[r2SCAN meta-GGA] Tl2GaTi(AsO4)3 [Cc]: crystal density = 5.57 g/cm³, decomposition energy (negative if stable) = 85 meV/atom, atomization energy per atom = 4.47 eV/atom